Q: What does HISS give for monoclinic Co$_2$Au$_{10}$In$_3$Sn (#8)?
A: The calculated energy band gap is 0.00 eV.

Q: What does PBEsol give for the (001) surface of monoclinic Pd$_5$S$_2$ (#15) (5.3 Å thick film)?
A: The calculated energy band gap is 0.00 eV.

Q: What does HSE06 give for tetragonal Nb$_2$Ir$_2$GaBi (#122)?
A: The calculated energy band gap is 1.10 eV.

Task: estimate the HSE06 result for the (100) surface of tetragonal GdMn$_2$Si$_2$ (#139) (5.8 Å thick film).
Answer: calculated energy band gap 0.00 eV

Task: estimate the vdW-DF-cx result for monoclinic SrLa$_2$Al$_2$Ge$_4$ (#8).
Answer: calculated energy band gap 0.00 eV

Task: estimate the r²SCAN result for rhombohedral Co$_4$Al$_3$Si (#146).
Answer: calculated energy band gap 0.00 eV

Q: What does PBEsol give for the (11-20) surface of Ir3Co4 (R-3m) (3.9 Å film)?
A: The calculated energy band gap is 0.00 eV.

Q: What does HSE06+D3(BJ) give for Hf3TiTe8 (R-3m)?
A: The calculated energy band gap is 0.00 eV.